[r²SCAN] Sr(BF4)2 [C2/m]: electron mass (normal to the bc plane) = 0.62 m_e, electron mass (along b) = 0.66 m_e, electron mass (along c) = 0.70 m_e
[r²SCAN] Hf₂FePdBi₂ [I4̄2d]: electron mass (in the ab plane) = 0.44 m_e, electron mass (along c) = 0.43 m_e
[r2SCAN+rVV10] Si(NH₂)₂F₂ [C2/m]: electron mass (at 9° from [101]) = 0.47 m_e, electron mass (along b) = 0.50 m_e, electron mass (at 21° from c) = 0.54 m_e
[r2SCAN+rVV10] K₂NaPmBr₆ [P2₁/c]: electron mass (along b) = 7.5 m_e, electron mass (along a) = 8.8 m_e, electron mass (normal to the ab plane) = 13 m_e